DFT results

formula  case  method  Hf-N bond length of the newly formed bond in the product [Å]
TiN(111) where the next N layer is entirely NH  reaction N-H* + Hf(NEtMe)4 → N-Hf(NEtMe)3* + HNEtMe (first ligand exchange), periodic surface cell, 0.93 nm²  r2SCAN+rVV10  2.35